[DFT-PBE] GeNiPtSi (Pmc2_1): frequency of the lowest Γ-point optical mode (negative values denote imaginary frequencies) = 61.55 cm⁻¹